Calculated properties

a-InGaZnO4 (cooling rate 3 K/ps), O atom (bonded to 1 In, 1 Ga and 1 Zn; 3.88 Å from the defect) at an O vacancy holding one H (charge +1; as H on metal; the missing O was bonded to 3 In; nearest metals In at 1.9 Å, In at 2.2 Å, In at 2.3 Å, Ga at 2.9 Å and Ga at 3.5 Å) | LAK on r²SCAN geometries (remark: such values missed their lab check; a learned potential made the glass) | quadrupole coupling C_Q of ¹⁷O -4.55 MHz